Calculated properties

| compound | space group | case | theory | remark | result |
|---|---|---|---|---|---|
| Cr3C | Pnma | (001) surface, 4.5 Å film | DFT (PBEsol) | - | average DOS within approximately ±0.2 eV of the Fermi level 0.845 states/eV per atom |
| Hf4C2SiGe | P-6m2 | (11-20) surface, 6.5 Å film | DFT (PBEsol) | doubtful: the cell's symmetry or starting geometry may have kept it from a lower structure | average DOS within approximately ±0.2 eV of the Fermi level 0.597 states/eV per atom |
| LaYNi4Sn2 (11-20) surface | P-6m2, no. 187 | 8.7 Å film | HSE06 hybrid DFT | - | average DOS within approximately ±0.2 eV of the Fermi level 0.492 states/eV per atom |
| CoTi2Ge2 | P4/mbm, no. 127 | - | DFT (PBEsol) | - | average DOS within approximately ±0.2 eV of the Fermi level 0.572 states/eV per atom; shear modulus (VRH average) 100.7 GPa; Young's modulus (Voigt–Reuss–Hill average) 250.8 GPa; c11 279.4 GPa; c12 125.5 GPa; c13 105.2 GPa |
| ScCu2Si (001) surface | Cmcm, no. 63 | 12.6 Å film | BEEF-vdW | - | average DOS within approximately ±0.2 eV of the Fermi level 0.322 states/eV per atom |
| Sc5GaTe4 | I4/m | (110) surface, 12.9 Å film | r2SCAN+SOC | - | average DOS within approximately ±0.2 eV of the Fermi level 0.529 states/eV per atom |
| LaCu2P2 (100) surface | I4/mmm, no. 139 | 11.6 Å film | DFT (PBEsol) | - | average DOS within approximately ±0.2 eV of the Fermi level 0.330 states/eV per atom |
| Sc5Sb4Se (001) surface | Immm, no. 71 | 10.1 Å film | DFT (PBEsol) | - | average DOS within approximately ±0.2 eV of the Fermi level 0.440 states/eV per atom |
| MnPd4Cu4 | - | (110)-oriented film, about 11 Å thick (on the ordered crystal's own axes), with Ag for the outermost Cu | HSE06 hybrid DFT | - | average DOS within approximately ±0.2 eV of the Fermi level 0.240 states/eV per atom; spin polarization near the Fermi level -14.01 %; largest local magnetic moment (spin contribution) 4.302 μ_B |
| SrMgZn | - | (001)-oriented film, about 8 Å thick (on the ordered crystal's own axes), with Eu for the outermost Sr | optPBE-vdW | - | average DOS within approximately ±0.2 eV of the Fermi level 1.280 states/eV per atom; spin polarization near the Fermi level 39.83 %; largest local magnetic moment (spin contribution) 6.660 μ_B |
| MgCoAs (010) surface | Pnma, no. 62 | 5.9 Å film | DFT-LDA | - | average DOS within approximately ±0.2 eV of the Fermi level 0.888 states/eV per atom |
| MnFe3Co2 (010) surface | Cmmm, no. 65 | 17.9 Å film | HSE06 hybrid DFT | - | average DOS within approximately ±0.2 eV of the Fermi level 0.283 states/eV per atom; spin polarization near the Fermi level -29.44 %; largest local magnetic moment (spin contribution) 3.594 μ_B |
| Ca3Mg2Al | P4/mmm, no. 123 | - | HSE06 hybrid DFT | - | average DOS within approximately ±0.2 eV of the Fermi level 0.482 states/eV per atom |
| YNbSi (100) surface | P4/nmm, no. 129 | 7.9 Å film | SOGGA | - | average DOS within approximately ±0.2 eV of the Fermi level 0.962 states/eV per atom |
| PdZrAs2 (101) surface | P4/nmm, no. 129 | 14.2 Å film | r2SCAN meta-GGA | - | average DOS within approximately ±0.2 eV of the Fermi level 0.484 states/eV per atom |
| PdAg3 (10-10) surface | P63/mmc, no. 194 | 9.8 Å film | HISS | doubtful | average DOS within approximately ±0.2 eV of the Fermi level 0.264 states/eV per atom |
| ScPtIn2 | Cmcm | - | r2SCAN meta-GGA | - | average DOS within approximately ±0.2 eV of the Fermi level 0.411 states/eV per atom |
| Ni2AgCuIn2 (11-20) surface | P3m1, no. 156 | 8.7 Å film | DFT (PBEsol) | - | average DOS within approximately ±0.2 eV of the Fermi level 0.582 states/eV per atom |
| Ca2ScPd3 (101) surface | P4/mmm, no. 123 | 9.6 Å film | r2SCAN meta-GGA | - | average DOS within approximately ±0.2 eV of the Fermi level 0.570 states/eV per atom |
| CaPd2PAs | I4mm, no. 107 | - | r2SCAN+D3(BJ) | - | average DOS within approximately ±0.2 eV of the Fermi level 0.359 states/eV per atom |
| Fe5Co | P-3m1, no. 164 | - | PBEsol+SOC | - | average DOS within approximately ±0.2 eV of the Fermi level 0.823 states/eV per atom; largest local magnetic moment (spin contribution) 2.450 μ_B; largest single-atom μ_orb (magnitude) 0.074 μ_B |
| HfNb2Sb | Cmcm, no. 63 | - | HISS | - | average DOS within approximately ±0.2 eV of the Fermi level 0.415 states/eV per atom |
| LuZn2 (110) surface | Imma, no. 74 | 5.5 Å film | HISS | - | average DOS within approximately ±0.2 eV of the Fermi level 0.554 states/eV per atom |
| WP4 (001) surface | C2/c, no. 15 | 8.1 Å film | rMS-RPBEl | - | average DOS within approximately ±0.2 eV of the Fermi level 0.413 states/eV per atom |